formula  space group  case  theory  remark  result
InGaZnO4 (amorphous)  -  O atom (bonded to 1 In, 1 Ga and 1 Zn at 1.86 to 2.13 Å), defect-free, quenched sample 8  HSE06 on r2SCAN geometries  such values missed their lab check; a learned potential made the glass  C_Q(¹⁷O) -4.37 MHz
α-cristobalite SiO2(101) with a single-silanol density of 4.9 nm⁻²  -  band of the antisymmetric C-H stretch of CH3 bonded to In (4 modes per cell) at the reacting site after the step O-H* + InMe3 → O-InMe2* + CH4, 1.6 nm² cell  r2SCAN+rVV10  such values missed their lab check in r2SCAN+rVV10; the product may have lower forms  minimum harmonic wavenumber among the band's modes 3124 1/cm; maximum harmonic wavenumber among the band's modes 3143 1/cm
the Σ51 (117)[1-10] symmetric tilt grain boundary in fluorite CoSi2  -  -  DFT-PBEsol  not checked against measurements; may include another fault beside the boundary; a lower structure may exist; may depend on the cell's size  ideal work of separation 3.88 J/m^2
bare cubic TaN(100), distorted  -  C atom (bonded to O and 2 C) of intact adsorbed acetylacetone (enol), coverage 0.65 per nm²  r2SCAN on r2SCAN+rVV10 geometries  the thin slab distorts; the surface is metastable, as it has a lower form; at best metastable, as a reacted form is lower  ground-state Bader charge of C 0.61 e; QTAIM charge of C in the presence of the core hole, including the hole's charge -0.61 e; increase in the adsorbate's Bader electron population with the core hole (an overestimate of the charge transfer) 0.76
a shorted capacitor of wurtzite AlN (0001) between RuO2-ended SrRuO3(001) electrodes  -  8 cation planes thick, cubic perovskite SrRuO3 strained to fit the film, single domain  RPBE on r2SCAN+rVV10 geometries  the same calculation in r2SCAN+rVV10 missed its lab check; an electrode reconstructed; an interface reacted; sensitive to spin; includes any change in the interface's bonding  Δφ_Bn on switching P from pointing toward the electrode to pointing away from it 0.79 eV
adsorbed SiCl on the (111) surface of rhodium  -  1.01 nm² cell  RPBE//rev-vdW-DF2  at best metastable in rev-vdW-DF2; may be far too high, as forms that rebuild the surface were set aside  adsorbate formation energy, averaged over all adsorbates at 10.9/nm², with respect to SiH4(g), HCl(g) and H2(g) -1.28 eV
attack by HF(aq) on the SiON model cluster Si(NH2)3-OSiH3 with rupture of the Si–O bond  -  3 further explicit waters, etchant at 1 mol/L, associative path  B3LYP-D4/C-PCM  this method missed its lab check; probably overstates the barrier, as another protonated group would leave first  Gibbs free energy increase at 25 °C between the two points that define the ωB97M-V barrier 63.7 kJ/mol
wurtzite ZnO  P63mc  Rh on Zn's site  DD-RSH-CAM  -  nearest-neighbour Rh–O distance, charge state +3 1.80 angstrom; displacement of Rh from the lattice site in charge state +3 0.30 angstrom; nearest-neighbour Rh–O distance, charge state +2 1.87 angstrom; displacement of Rh from the lattice site in charge state +2 0.33 angstrom; nearest-neighbour Rh–O distance, charge state +1 2.01 angstrom; displacement of Rh from the lattice site in charge state +1 0.03 angstrom